Calculated properties

Q: What does rev-vdW-DF2 give for the reaction Si<sub>3</sub>H<sub>8</sub>* → SiH<sub>3</sub>SiH<sub>2</sub>* + SiH<sub>3</sub>* on Si-terminated Mo<sub>3</sub>Si(110) whose surface already holds 3.7 PF<sub>3</sub> per nm² (1.35 nm² cell) (remark: not checked against measurements; the layer rearranges into a higher form than its reference, and a lower one may exist)?
A: The reaction energy (each species adsorbed separately) is -0.65 eV.

Q: What does r2SCAN with HSE06 band edges give for a substitutional manganese impurity at the boron site in cubic BAs in F-43m (in the growth that favours it most, with chemical potentials relative to the elements of -1.03 eV for Mn and -0.24 eV for B) (remark: not checked against measurements)?
A: The formation energy with Fermi level at valence band top (charge +2) is 3.55 eV, the formation energy with Fermi level at valence band top (charge +1) is 2.80 eV, the formation energy with Fermi level at valence band top (charge 0) is 3.16 eV, the formation energy with Fermi level at valence band top (charge -1) is 4.12 eV, the formation energy with Fermi level at valence band top (charge -2) is 6.75 eV and the formation energy with Fermi level in mid gap is 3.16 eV.

Task: estimate the hybrid DFT (HSE06) result for an O vacancy whose neighbors include 2 N in place of 2 O, near the interface of a-ZrO<sub>2</sub> on a-Al<sub>2</sub>O<sub>3</sub> (0.1 Å into the amorphous Al2O3 from interface 1) (remark: one site in one model; a metastable level; the defect moves or rebonds away from this site; includes a wider rearrangement of the stack; this method missed its lab check).
Answer: transition level above valence band of amorphous ZrO2 (+1/0) 2.33 eV and transition level above valence band of amorphous ZrO2 (-1/-2) 4.17 eV

Task: estimate the RPBE on r2SCAN geometries result for Cr<sub>i</sub> diffusion in cubic Nb in Im-3m (remark: not checked against measurements).
Answer: solution energy at the highest saddle (against bulk Cr) 3.12 eV

Task: estimate the r2SCAN+rVV10 with HSE06 band edges result for W on Sb's site in stibnite Sb2S3 in Pnma (on the 4c site with 5 S neighbours at a mean 2.70 Å) (remark: spin-orbit coupling matters here, and is left out; less sure for a partly filled d or f shell; a charge may not be stable).
Answer: transition level above valence band (+2/+1) 1.03 eV, transition level below conduction band (+2/+1) 0.80 eV, transition level above valence band (+1/0) 1.16 eV and transition level below conduction band (+1/0) 0.67 eV

Task: estimate the HSE06 on r2SCAN geometries result for a Zn atom (bonded to 4 O; 2.90 Å from the defect) at interstitial H (charge -1; as a hydroxyl; nearest metals Zn at 2.3 Å, Zn at 2.4 Å, Zn at 2.5 Å, In at 2.5 Å and Zn at 2.8 Å) in amorphous In-Ga-Zn-O (In:Ga:Zn = 5:1:6) (remark: such values missed their lab check; a learned potential made the glass; it may ionize in a larger cell; metals trap two of the electrons, and in HSE06 such forms are almost never as stable as charge +1).
Answer: quadrupole coupling C_Q of ⁶⁷Zn 28.6 MHz

Task: estimate the r2SCAN+rVV10//rev-vdW-DF2 result for Ir(CH<sub>2</sub>CHCH<sub>2</sub>)<sub>3</sub>(ads) → Ir(CH<sub>2</sub>CHCH<sub>2</sub>)<sub>2</sub>(CH<sub>2</sub>CCH<sub>2</sub>)(ads) + H(ads) on Ir(111) at an O precoverage of 5.0 nm⁻² (1.61 nm² cell) (remark: the same calculation in rev-vdW-DF2 missed its lab check on clean surfaces' barriers).
Answer: activation barrier from the adsorbed reactant 0.43 eV and energy of the transition state less that on the clean surface, both relative to the gas 0.03 eV

Task: estimate the HSEsol result for an aluminum–tantalum defect pair (Al<sub>Sn</sub>–Ta<sub>Sn</sub>) in rutile SnO<sub>2</sub> in P4<sub>2</sub>/mnm (in its lowest form at each charge) (remark: not checked against measurements).
Answer: transition level above valence band (+1/0) 0.30 eV, pressure coefficient of the transition level's height above the valence band (+1/0) -6 meV/GPa and pressure coefficient of the transition level's depth below the conduction band (+1/0) 59 meV/GPa

Task: estimate the r2SCAN+rVV10 result for polar orthorhombic (Pca21) Hf<sub>0.25</sub>Zr<sub>0.75</sub>O<sub>2</sub> with Y on 6.25% of the cation sites and compensating vacancies on 1.56% of the O sites (stress-free, one quasi-random Zr23Hf7Y2O63 cell).
Answer: mean Bader charge of Y 2.24 e, mean Bader charge of Zr 2.69 e, mean Bader charge of Hf 2.72 e and mean Bader charge of O -1.35 e

Q: What does DD-PBE0 on HSE06 geometries give for substitutional gold next to vanadium in an interstitial position in diamond cubic Si in Fd-3m (charge 0, spin 1, about C3v symmetry, nucleus: Si with 4 Si at 2.35 to 2.36 Å, 8.22 Å from the atom with the most spin, mean of 3 alike)?
A: The net spin on the atom (in its Voronoi cell) is -0.014 electrons.

Q: What does DFT (r2SCAN) give for the V_Al–P complex in tetragonal TiAl<sub>3</sub> in I4/mmm (the lowest of the inequivalent Al sites, P next to 4 Ti and 8 Al, including the vacancy's formation, P taken from PH3 with release of H2, removed Al referred to the pure element) (remark: not checked against measurements)?
A: The solution energy (without zero-point energy) is -0.46 eV and the solution energy (with zero-point energy) is -0.65 eV.

Task: estimate the DFT (r2SCAN) result for an O atom (bonded to 1 In and 2 Ga; 2.32 Å from the defect) at an O vacancy holding one H (charge +1; as H on metal; the missing O was bonded to 3 Ga; nearest metals Ga at 1.7 Å, Ga at 2.1 Å, Ga at 2.2 Å, Ga at 3.4 Å and Ga at 3.6 Å) in amorphous In-Ga oxide (In:Ga = 1:5) (remark: not checked against measurements; a learned potential made the glass; the structure isn't a minimum in HSE06; without the cell's charged background, about 0.2 eV higher per unit of positive charge; with the core hole its sign may differ).
Answer: initial-state O 1s binding-energy shift (relative to its element's mean in the defect-free film) 0.08 eV and initial-state O 1s binding-energy shift (relative to the same atom without the defect) 0.50 eV

Task: estimate the ωB97M-V//ωB97X-D3(BJ) result for the protolytic elimination of HF from MoF<sub>5</sub> + CH<sub>3</sub>OH to form Mo(CH<sub>3</sub>O)F<sub>4</sub> in the gas phase (remark: this method missed its lab check on transition metals' reaction enthalpies).
Answer: reaction enthalpy at 298 K -27.3 kJ/mol, Gibbs energy of reaction at 100 °C and 1 bar -19.2 kJ/mol, Gibbs energy of reaction at 200 °C and 1 bar -17.0 kJ/mol, Gibbs energy of reaction at 300 °C and 1 bar -15.0 kJ/mol and Gibbs energy of reaction at 400 °C and 1 bar -13.1 kJ/mol

Q: What does B2GP-PLYP-D3(BJ)//ωB97X-D3(BJ) give for the gas-phase dissociative ionization e⁻ + Fe(dmbd)(CO)3 → Fe(CO)3 + dmbd⁺ + 2 e⁻ (dmbd: 2,3-dimethylbutadiene) (remark: not checked against measurements; the double hybrid and the other functionals disagree; spin-contaminated)?
A: The thermochemical threshold energy at 0 K is 12.24 eV.

Q: What does optB86b-vdW on r2SCAN geometries give for dissolved Cu in IrSi in Pnma (rich limits set by the pure elements or spontaneous vacancies, ignoring other compounds) (remark: not checked against measurements)?
A: The equilibrium activation energy of diffusion as an interstitial, from its most stable site (Ir-rich) is 1.96 eV and the equilibrium activation energy of diffusion as an interstitial, from its most stable site (Si-rich) is 3.26 eV.

Task: estimate the rev-vdW-DF2 result for a bilayer of BiTeCl (Te-Bi-Cl from the bottom) on BiTeCl (Cl-Bi-Te from the bottom) in AcB AcB stacking (sites lettered from the bottom, anions in capitals) (remark: not checked against measurements).
Answer: computed band gap 1.2 eV